Formula  Space group  Case  Method  Result  measured
ordered P<sub>2</sub>Se<sub>0.75</sub>S<sub>0.25</sub>  Cm, no. 8  -  r²SCAN+D3(BJ)  E<sub>f</sub> -0.04 eV/atom  -
NbWB  Cmcm  -  PET-MAD-S 1.6 (machine-learned potential)  E<sub>f</sub> -0.55 eV/atom  -
C1 Mo2  P-3m1, no. 164  -  BEEF-vdW  mean atomic volume 12.6 A^3/atom  -
Sc3Pd2Ru  P4/mmm  -  DFT-PBEsol  resistivity–mean free path product in the basal plane 13.94 10⁻¹⁶ Ω m²; bulk resistivity × MFP, c direction 7.974 10⁻¹⁶ Ω m²; Poisson's ratio ν<sub>H</sub> in the Hill approximation 0.349; polycrystalline longitudinal elastic wave velocity v<sub>l</sub> 5.131 km/s; shear sound speed (polycrystalline) 2.472 km/s; Debye temperature Θ<sub>D</sub> from the average sound velocity 322.7 K  -
Hf2PtSe3STe2  Cm  +1% biaxial strain in the (001) plane  r²SCAN+rVV10  calculated minimum direct band gap 0.703 eV  -
Al1 In2 P1 Sb2  I-4m2, no. 119  -  MACE-MPA-0 (machine-learned potential)  Voigt–Reuss–Hill shear modulus 22.43 GPa; Hill-averaged Young's modulus 58.76 GPa; C11 87.35 GPa; C12 24.49 GPa; C13 41.91 GPa; C33 71.79 GPa  -
SrMg3S4  Cmmm  -  BEEF-vdW  shear sound speed (polycrystalline) 3.722 km/s; Debye temperature Θ<sub>D</sub> from the average sound velocity 449.1 K  -
Cd1 Ge1 P2  P-4m2, no. 115  -  DFT-HSE06  calculated minimum direct band gap 0.480 eV  Cd1 Ge1 P2 (chalcopyrite, I-42d): band gap = 1.72 eV
CaSc2Au3  P4/mmm  -  DFT (LDA)  density of states N(E) averaged over approximately E<sub>F</sub> ± 0.2 eV 0.668 states/eV per atom  -
Cd1 Fr2 H4  I4/mmm, no. 139  on the lattice of Fr2MgH4  DFT-PBEsol  ε(0) 30.6  -
Ga1 Ni1 Zn1  P4<sub>2</sub>/mmc, no. 131  -  DFT-r2SCAN  calculated E<sub>gap</sub> 0.00 eV  -
Mg1 O8 Sb4  P-1, no. 2  -  DFT-PBEsol  mean atomic volume 14.3 A^3/atom  -